DFT results

With MS1, we obtain for an In-on-vanadium substitution (In_{V}) (6-fold site) in V3B2 (P4/mbm) (1/18 substitution) (remark: doubtful: it includes the strain energy of another functional's geometry) a ΔE_sub of 4.87 eV. With r²SCAN+D3(BJ), we obtain for a Ga-on-Zn substitution (Ga_{Zn}) in ZnSnCdO3 (P2_1/m) (1/4 substitution) a ΔE_sub of -0.25 eV.